When the etch step (*N)2(*NH)SiF + H2O(g) → (*N)2SiF(OH)···*NH2 (H2O adding across the Si-N back bond (to *NH); biaxially strained by +4%) on β-Si3N4(0001) with 6.0 × 10¹⁴ NH2/cm² and 6.0 × 10¹⁴ NH/cm² (1.62 nm² cell) is calculated with r2SCAN+rVV10 (remark: this method missed its lab check on barriers), the activation barrier (from the adsorbed state) is 1.46 eV, the transition-state energy (relative to the separated reactants) is 1.02 eV and the reverse barrier is 0.61 eV.

When the reaction O-H* + O-HfI3* → (O)2HfI2* + HI (later ligand exchange; following O-H* + HfI4 → O-HfI3* + HI; the grafted Hf is bonded to two O and one OH of the surface) on hydroxylated m-HfO2(-111) (2.3 terminal OH nm⁻², 2.3 bridging OH nm⁻²) (1.31 nm² cell) is calculated with HSE06-D3(BJ)//r2SCAN+rVV10 (remark: r2SCAN+rVV10 missed its lab check on barriers), the activation barrier is 1.38 eV, the reverse barrier (from the adsorbed products) is 0.19 eV and the overall barrier (largest rise from any state to a later one, desorption included) is 2.15 eV.

We ran HSE06-D3(BJ)//r2SCAN+rVV10 with a ωB97M-V cluster correction on the etch step (*Si)2(*SiF)SiF + HF(g) → (*Si)(*SiF)SiF2 + *SiH (HF breaking the Si-Si back bond; biaxially strained by +2%) on (100) silicon with a 2×1 dimer reconstruction and every dimer atom singly F-terminated (1.23 nm² cell) (remark: r2SCAN+rVV10 missed its lab check on barriers) and found that its activation barrier (from the adsorbed state) is 1.65 eV, its transition-state energy (relative to the separated reactants) is 1.29 eV and its reverse barrier is 2.17 eV.

When the etch step (*O)2SiF(OH) + HCl(g) → (*O)SiClF(OH) + *OH (HCl breaking the Si-O back bond) on hydroxylated α-quartz SiO2(0001) with 9.7 geminal silanols per nm² (1.44 nm² cell) is calculated with ωB97M-V//r2SCAN+rVV10 (remark: r2SCAN+rVV10 missed its lab check on barriers; a higher saddle may lie on the way; the saddle covers only part of the step), the activation barrier (from the adsorbed state) is 1.68 eV, the transition-state energy (relative to the separated reactants) is 1.46 eV, the reverse barrier is 0.68 eV and the overall barrier (largest rise from any state to a later one) is 1.68 eV.

When the reaction B-C + NH3 → B-NH2 + H-C of one molecule with one B-C bond in a-SiBCN containing 8 at.% H (Si28B24N54C8H10 cell) (mean over 3 typical bonds) is calculated with PBE0-D3(BJ) on r2SCAN+rVV10 geometries (remark: barely checked against measurements; the glass is a bond-switching model; this glass's gap and easiest reactions may be those of defects; probably about 0.2 eV too low, to judge by coupled cluster on molecules; at some sites it includes the molecule's move from another atom, where it may react more easily), the activation barrier (from the molecule's lowest state beside the bond) is 2.72 eV.

When the reaction BuSH → SBu* + H* (by S-H scission, with the H going to the surface's N; BuSH = butanethiol) on bare TiN(100) (1.16 nm² cell) is calculated with RPBE//r2SCAN+rVV10 (remark: r2SCAN+rVV10 missed its lab check on barriers), the activation barrier (from the adsorbed state) is 0.36 eV and the transition-state energy (relative to the separated reactants) is 0.54 eV.

We ran ωB97M-V//r2SCAN+rVV10 on the reaction O-H* + SiMe3(NMe2) → O-SiMe3* + HNMe2 (SiMe3(NMe2) = (dimethylamino)trimethylsilane) on Si0.5Ge0.5(100), with OH on each dimer's Si and H on its Ge, on alternate sides of the row (1.22 nm² cell) (remark: r2SCAN+rVV10 missed its lab check on barriers; one random arrangement of the alloy) and found that its activation barrier (from the adsorbed state) is 0.46 eV and its transition-state energy (relative to the separated reactants) is -0.37 eV.

We ran RPBE//r2SCAN+rVV10 on the etch step (*C)3SiH + CH3(g) → (*C)3Si• + CH4(g) (CH3• taking H) on hydrogen-terminated 4H-SiC(0001) with one Si-H bond per top-layer Si atom (0.98 nm² cell) (remark: r2SCAN+rVV10 missed its lab check on barriers; on the hexagonally stacked one of this polytype's two terraces; semilocal DFT tends to lower or remove radicals' barriers) and found that its activation barrier (from the adsorbed state) is 0.17 eV, its transition-state energy (relative to the separated reactants) is 0.21 eV, its reverse barrier (from the adsorbed products) is 1.10 eV and its overall barrier (largest rise from any state to a later one, desorption included) is 0.21 eV.

When the reaction toluidine → C7H8N* + H* (by N-H scission; toluidine = p-toluidine) on bare Ru(0001) slab (1.01 nm² cell) is calculated with r2SCAN+rVV10 (remark: this method missed its lab check on barriers), the activation barrier (from the adsorbed state) is 0.96 eV and the transition-state energy (relative to the separated reactants) is -2.65 eV.

When the reaction CH3* → CH2* + H* (decomposition of an adsorbed fragment; the group's H moves to a surface N atom that is three or more bonds from its site, and its C atom bonds to a surface Ga atom that is two bonds from its site) at two bonded surface atoms (Ga-CH3 and N-H) on otherwise clean GaN(11-20) surface (1.14 nm² cell) is calculated with RPBE//r2SCAN+rVV10 (remark: r2SCAN+rVV10 missed its lab check on barriers; a structure isn't fully relaxed), the activation barrier is 2.18 eV and the reverse barrier is 0.61 eV.

We ran r2SCAN+rVV10 on the ligand transfer F* + AlCl3 → Cl* + AlFCl2, which hands Cl to a top Al atom (originally bonded to 3 O and 3 F) on (0001) surface of fluorinated α-Al2O3, 15.3 F atoms/nm² (1.37 nm² cell) (remark: this method missed its lab check on barriers; a surface atom is also pulled from its site) and found that its activation barrier (from the adsorbed state) is 1.58 eV, its transition-state energy (relative to the separated reactants) is 1.17 eV and its reverse barrier (from the adsorbed products) is 0.31 eV.